Task: estimate the optB88-vdW//rev-vdW-DF2 result for CH3C(O)2CHC(CH3)O adsorbed on the Mo(110) surface (remark: the same calculation in rev-vdW-DF2 missed its lab check).
Answer: formation energy referenced to gas-phase CH4, H2O and H2 1.56 eV

Task: estimate the rev-vdW-DF2 result for CCHCHC on Ru(0001) with 2.0 preadsorbed CN per nm² (1.02 nm² cell) (remark: this method missed its lab check on clean surfaces).
Answer: formation energy relative to CH4(g) and H2(g) 3.49 eV and coverage-induced change in adsorption energy from the clean surface (positive if weaker) 0.11 eV

Q: What does r2SCAN+rVV10//rev-vdW-DF2 give for SiN(C(CH3)(NCH3))(CH3) adsorbed on Ru/Si-terminated CsCl-type RuSi(110) (remark: the same calculation in rev-vdW-DF2 missed its lab check)?
A: The formation energy w.r.t. CH4(g) + NH3(g) + SiH4(g) + H2(g) is 3.58 eV.

Q: What does r2SCAN+rVV10//rev-vdW-DF2 give for cyclo[CCCH2CCHCHCHCH]* on Si-terminated PtSi(011) (lattice axes b < a < c) (remark: the same calculation in rev-vdW-DF2 missed its lab check)?
A: The formation energy relative to CH4(g) and H2(g) is 11.07 eV.